Calculated properties

Task: estimate the r2SCAN+rVV10 result for an O atom (bonded to S, and to Ru of the surface) of intact adsorbed SO2 on Ru(0001), with a full layer of H in fcc hollows (coverage 0.99 per nm²) (remark: a bond of the surface opens).
Answer: bond length O-S 1.51 Å, bond length O-Ru (to the surface) 2.24 Å and height above the adsorbate-free surface's top heavy atom 2.2 Å

Q: What does r2SCAN+rVV10 give for an O atom (bonded to S and Zn of the surface) of reacted O3 (split into HO2 (with H from the slab, on S) and HOS (with SH from the slab, on Zn)) on zinc-blende ZnS(110), with one H2S for each top Zn, a third of them split into SH and H (coverage 0.82 per nm²) (remark: the surface is metastable, as it has a lower form; other products may be lower)?
A: The bond length O-S (to the surface) is 1.50 Å, the bond length O-Zn (to the surface) is 2.08 Å and the height above the adsorbate-free surface's top heavy atom is -0.4 Å.